DFT-HSE06 predicts that Sn on In's site next to a vacancy of In in InGaZnO4 [P2/m] (with its cations ordered, in its lowest form at each charge) (remark: not checked against measurements) has a (-1/-2) double acceptor level above the valence band of 1.27 eV, a d(E$_T$ − E$_V$)/dp, -1/-2 level of -6 meV/GPa and a d[E$_C$ − ε(-1/-2)]/dP of 29 meV/GPa.